Computed values

Within hybrid DFT (HSE06), interstitial arsenic (As_{i}) diffusion in α-quartz GeO2 (P3121, no. 152) (1- charge state) is found to have a migration barrier at least along [0 0 1] of 1.56 eV.
Interstitial aluminum (Al_{i}) diffusion in α-quartz SiO2 (P3221, no. 154) (1+ charge state) was studied in hybrid DFT (HSE06), where its migration barrier Em in the [0 0 1] direction equals 1.19 eV.
Within DFT (r2SCAN), interstitial gallium (Ga_{i}) diffusion in wurtzite AlN (3+ charge state) (remark: this method missed its lab check) is found to have a hopping barrier within the (0 0 1) plane of 1.39 eV.
Within RPA+ on HSE06's orbitals, migration of the Zn_{Ca}–v_{Ca} pair in fluorite-type CaF2 (2- charge state) (remark: this method missed its lab check) is found to have a three-dimensional diffusion barrier of 1.82 eV.
K migration by the interstitial mechanism in HfSiO4 (zircon-type, charge +1) was studied in RPA+ on HSE06's orbitals (remark: this method missed its lab check), where its activation energy for migration along [0 0 1] equals 0.04 eV.
Interstitial zinc (Zn_{i}) diffusion in bulk 2H-WSe2 (P63/mmc, no. 194) (neutral charge state) was studied in DFT (r2SCAN), where its barrier to migration along the (0 0 1) plane equals 1.10 eV and its migration barrier ΔEm in all three dimensions (upper limit) equals 3.77 eV.
Within RPA+ on r²SCAN's orbitals, interstitial bromine (Br_{i}) diffusion in ordered zinc-blende Si0.5Ge0.5 (1- charge state) (remark: r2SCAN's gap at that k-point is only 0.33 eV in one structure, and the RPA is unsure at small gaps; not checked against measurements) is found to have a three-dimensional diffusion barrier of 1.30 eV.
Interstitial hafnium (Hf_{i}) diffusion in tetragonal SrTiO3 (I4/mcm, no. 140) (4+ charge state) was studied in DFT (r2SCAN), where its three-dimensional migration energy equals 3.03 eV.
Interstitial gold (Au_{i}) diffusion in ordered ferroelectric Hf0.5Zr0.5O2 (Pc, no. 7) (3+ charge state) was studied in DFT (r2SCAN) (remark: r2SCAN's barrier changed by +0.33 eV from the smaller supercell to the larger, so it may not be converged in the cell's size), where its migration barrier Em in the [1 0 0] direction equals 1.93 eV, its upper bound on the migration barrier in the (0 1 0) plane equals 2.01 eV and its migration barrier ΔEm in all three dimensions (upper limit) equals 3.48 eV.
Within HSE06 on a learned potential's paths, interstitial magnesium (Mg_{i}) diffusion in karrooite (MgTi2O5) (Cmcm, no. 63) (ion charge: 2, path: the easiest) is found to have a migration barrier Em of 0.94 eV.
Within r²SCAN+rVV10 on a learned potential's paths, antimony vacancy hopping in rhombohedral Sn3Bi2Sb6 (R-3m, no. 166) (path: the easiest) is found to have a migration barrier Em of 0.68 eV.
Within HSE06 on a learned potential's paths, gadolinium vacancy hopping in tetragonal GdVO4 (I41/amd, no. 141) (ion charge: 3, path: the easiest) is found to have a migration barrier Em of 2.37 eV.
Within hybrid DFT (HSE06), interstitial phosphorus (P_{i}) diffusion in zinc-blende AlAs (F-43m, no. 216) (1+ charge state) is found to have a three-dimensional migration energy of 0.79 eV.
Interstitial cobalt (Co_{i}) diffusion in polar orthorhombic HfO2 (neutral charge state, unpaired electrons: 1) was studied in hybrid DFT (HSE06) (remark: this method missed its lab check), where its activation energy for migration along [0 0 1] equals 1.60 eV.
S migration by the vacancy mechanism in Hf2S (P63/mmc) (path: the easiest) was studied in r²SCAN on a learned potential's paths, where its migration barrier Em equals 3.02 eV.
Within RPA+ on r²SCAN's orbitals, migration of the Ge_{Si}–v_{Si} pair in 4H-SiC (neutral charge state, unpaired electrons: 2) (remark: r2SCAN's gap at that k-point is only 0.38 eV in one structure, and the RPA is unsure at small gaps; The program warned of lost_moment; this method missed its lab check) is found to have a migration barrier at least along [2 1 0] of 5.21 eV.